Computed values

At the r2SCAN meta-GGA level, trigonal Pr3Al4Si6 (space group P-3m1) shows an average volume per atom of 21.2 Å^3/atom.
According to r2SCAN meta-GGA, orthorhombic MgPd4P2 (space group Cmmm) has a 11 component of the elastic stiffness tensor in Voigt notation of 212 GPa, a 12 component of the elastic stiffness tensor in Voigt notation of 137 GPa, a 13 component of the elastic stiffness tensor in Voigt notation of 76.1 GPa, a 22 component of the elastic stiffness tensor in Voigt notation of 189 GPa, a 23 component of the elastic stiffness tensor in Voigt notation of 127 GPa and a 33 component of the elastic stiffness tensor in Voigt notation of 207 GPa.